Calculated properties

formula; space group; functional; result
joséite-B (Bi₄Te₂S); -; PBE; volume per atom 34 Å³ per atom
Pt₄Sc₃Si₄; Immm, orthorhombic; r2SCAN; formation enthalpy -1.2 eV per atom
Ni7Rh8Al; P-42m; r2SCAN; formation enthalpy -0.1 eV per atom
Mn₃NiZn₂O₈; C2/m, monoclinic; r2SCAN; magnetic moment per atom 0.6 Bohr magnetons per atom